Calculations on Ru solute at the fcc Cu Σ3 (111)[1-10] STGB (coherent twin) (solute concentration per unit boundary area: 1.51 nm⁻²) with PBEsol (remark: the same calculation in r2SCAN missed its lab check; the solute's site lies off the boundary plane) yield an E_seg at the most stable site (reference: most stable site in bulk Cu, negative = bound) of 0.05 eV.